Calculations on the reaction Si-O + H2O → Si-OH + H-O of one molecule with one Si-O bond in Si27C18O45H54 model of organosilicate glass (SiCOH) with a methyl-to-silicon ratio of 2:3 (state: pre-reaction complex, site: one bond selected for low TS energy, length: 1.61 Å, attacked Si neighbours: 4 O, leaving O neighbours: 2 Si, bond angle at leaving O: 133°) with r2SCAN+rVV10 (remark: the glass is a bond-switching model) yield a Si···O separation of the attacked centre and the leaving atom of 1.61 angstrom, a Si(attacked)–O(molecule) distance of 3.18 angstrom, a distance d(O–H) between the molecule's O and the H being transferred of 0.97 angstrom and an internuclear distance r from the migrating H to the leaving-group O of 2.96 angstrom.